Task: estimate the r²SCAN result for monoclinic P21/c Hf0.5Zr0.5O2 co-doped with Ga (3.12%) and Ta (3.12%) on the cation sublattice (stress-free, one quasi-random Hf15Zr15GaTaO64 cell) (remark: not checked against measurements).
Answer: mean optical dielectric constant 4.72

Task: estimate the PBEsol on rescaled r2SCAN geometries result for an unsupported (10-10) film with a thickness of 0.76 nm, made of WC (space group P-6m2) (6 atomic layers, unlike faces with the top one C-terminated, 300 K, current along [0001]) (remark: not checked against measurements; a lower magnetic state may have been missed; functionals differ widely on its moments).
Answer: ballistic-limit G/W (chemical potential shift Δμ = -0.2 eV) 8.76 G₀/nm, ballistic-limit G/W (chemical potential shift Δμ = -0.1 eV) 9.60 G₀/nm, ballistic-limit G/W (chemical potential shift Δμ = +0.1 eV) 10.2 G₀/nm and ballistic-limit G/W (chemical potential shift Δμ = +0.2 eV) 9.49 G₀/nm

Q: What does PBEsol ΔSCF on r2SCAN+rVV10 geometries give for a surface Ru atom (bonded to 6 Al and 4 Ru, and to Cl and Al of the adsorbate; 0.1 Å above the adsorbate-free surface's top heavy atom; one of 2 alike) beside intact adsorbed AlMeCl2 on bare (110) face of RuAl (coverage 1.00 per nm²) (remark: its lab check passed, but had no case like this; at best metastable, as a reacted form is lower)?
A: The Ru 3d5/2 binding energy shift relative to the substrate peak is 0.14 eV.

Q: What does ωB97M-V//ωB97X-D3(BJ) give for gaseous CF3OO (name: trifluoromethylperoxyl radical)?
A: The O(2p) character of the attached electron's orbital at the anion's equilibrium geometry is 97 % and the RMS radius of the excess-electron orbital in the relaxed anion is 1.1 angstrom.

Task: estimate the r2SCAN with HSE06 band edges + a polaron self-interaction correction result for Hf at the Al position in GaAl7N8 (space group Cm) (an ordered alloy, on the 4b site with 4 N neighbours at a mean 1.89 Å) (remark: such peaks were too low in GaN; this method missed its lab check on levels).
Answer: emission maximum assuming radiative hole capture by a center of charge 0 3.52 eV

Q: What does LAK + Landauer transport give for the hcp Ru(0001) / Pnma Ru2Si(010) junction (listed from the bottom up, matched at 12:2 surface cells, strained by up to 2.6%, each crystal's close-packed rows turned from the last one's by 5°) (remark: the same calculation in r2SCAN missed its lab check on sharp joins of pure metals; an idealized interface)?
A: The ASR (area-specific resistance) is 1.14 fΩ m², the mean electron reflectance for upward incidence from the lower Ru is 70.8 %, the R̄ for electrons incident from the upper Ru2Si is 40.9 % and the Landauer conductance per unit area is 0.4896 ×10¹⁵ S/m².

Task: estimate the PBEsol result for interstitial O at the coincidence interface of tetragonal MoSi2(110) with β-Si3N4(0001) (one solute atom per 0.53 nm², matched at 3:1 surface cells, rotated by 29.9°, Si3N4 strained by 3.1% and 2.8%) (remark: the same calculation in r2SCAN missed its lab check; an idealized interface, with no sites tried inside the Si3N4; the fracture surfaces are metastable; includes a transfer of charge that parted faces wouldn't have).
Answer: Rice-Wang strengthening energy per solute atom (positive = strengthening, negative = embrittling), solute remaining on the Si3N4 surface 2.01 eV

Q: What does transition-state theory on rev-vdW-DF2//r2SCAN+rVV10 give for bis(tert-butylimido)bis(dimethylamido)molybdenum adsorbed on a full inhibitor layer of butylphosphonic acid (bound by BuPO3H2 + OH* → PC4H10O3* + H2O; 3.4 per nm²) on amorphous SiO2 surface bearing 4.1 OH groups per nm² (1.45 nm² cell, gas at 10 Pa) (remark: not checked against measurements; one patch of a glass that a learned potential made; the slab has a lower form; with estimated vibrations)?
A: The log10 θ_eq of the intact molecule at 250 °C, neglecting reactions is -8.3.

Task: estimate the r²SCAN result for interstitial K in ferroelectric orthorhombic HfO2.
Answer: Bader charge of the K atom in charge state +1 0.71 e

Task: estimate the r2SCAN+rVV10//rev-vdW-DF2 result for Ni(iPr-amd)2 adsorbed on Al/Ni-terminated NiAl(110) precovered with 8.5 H per nm² (1.64 nm² cell, iPr-amd: N,N'-diisopropylacetamidinate) (remark: the same calculation in rev-vdW-DF2 missed its lab check on clean surfaces; it binds differently on the clean surface).
Answer: adsorption energy penalty vs. the clean surface (positive = weaker binding) 1.10 eV

Q: What does r2SCAN ΔSCF give for an In atom (neighbours O at 2.11, 2.19, 2.24, 2.26 and 2.27 Å; H at 1.86 Å; nearest metal In at 3.26 Å; 1.86 Å from the defect) at interstitial H (charge -1; as H on metal; nearest metals In at 1.9 Å, In at 2.0 Å, Zn at 3.1 Å, Zn at 3.3 Å and Zn at 3.5 Å) in amorphous In-Ga-Zn oxide (In:Ga:Zn = 2:1:2) (remark: not checked against measurements; a learned potential made the glass; usually not the lowest form at this charge; includes a lasting rearrangement of the glass; without the cell's charged background, about 0.2 eV higher per unit of positive charge)?
A: The E_B(In 3d) − ⟨E_B(In 3d, defect-free film)⟩ is -0.07 eV.

Q: What does r2SCAN on r2SCAN+rVV10 geometries give for a Hf atom (in Cl3Hf; bonded to 3 Cl, and to 2 O of the surface) of the adsorbed product of the step HfCl4 → HfCl3* + Cl* on unfunctionalized (0001) face of hexagonal La2O3 (coverage 0.83 per nm²) (remark: the product may have lower forms; a little less sure, as it converged slowly)?
A: The QTAIM charge of Hf in the presence of the core hole, including the hole's charge is 2.47 e and the extra electrons in the adsorbate's Bader volumes with the core hole relative to the ground state (overestimate of charge transfer) is 0.49.

Task: estimate the harmonic transition-state theory on r2SCAN+rVV10//rev-vdW-DF2 result for the elementary step AlHF2* → AlHF* + F* at the Al/Ir-terminated (110) surface of IrAl (remark: the same calculation in rev-vdW-DF2 missed its lab check on barriers; the saddle has no imaginary mode on a rigid slab).
Answer: log10 of the reactive sticking coefficient at 300 °C 0.0

Q: What does scalar-relativistic r2SCAN give for a pair of neutral Al and Re atoms in vacuum (lowest electronic state found)?
A: The highest occupied molecular orbital energy at a separation of 0.25 Å is -5.93 eV, the highest occupied molecular orbital energy at a separation of 0.3 Å is -6.17 eV, the highest occupied molecular orbital energy at a separation of 0.35 Å is -6.35 eV, the highest occupied molecular orbital energy at a separation of 0.4 Å is -6.14 eV, the highest occupied molecular orbital energy at a separation of 0.45 Å is -5.36 eV and the highest occupied molecular orbital energy at a separation of 0.5 Å is -5.77 eV.

Task: estimate the r2SCAN (VASP) result for Si-site Zr at the (111) ESF in Si (space group Fd-3m) (charge 0).
Answer: Q_Bader(Zr), site nearest the fault plane 1.3 e, distance from Zr on the site closest to the fault plane to its nearest Si neighbor 2.557 angstrom, off-center displacement of Zr at the site closest to the fault plane 1.02 angstrom, Q_Bader(Zr), far from the fault 1.4 e, d_min(Zr–Si) far from the fault 2.546 angstrom and Zr off-site displacement (far from the fault plane) 0.89 angstrom

Q: What does r²SCAN give for the Mg–O complex (Mg_Zn–O_i) in InGaZnO4 (space group P2/m) (with its cations ordered, in its lowest form at each charge) (remark: not checked against measurements)?
A: The V_rel (q = -2, E_F = VBM) is 4.6 Å^3, the Ω_rel for q = -2 with E_F at the conduction-band minimum is -1.8 Å^3, the dE_f/dε_∥ ((001) biaxial strain, tension positive, charge state -2, E_F = E_VBM) is -268 meV/% and the formation energy change per unit tensile strain under [100] uniaxial stress, q = -2, E_F at the valence band maximum is -52 meV/%.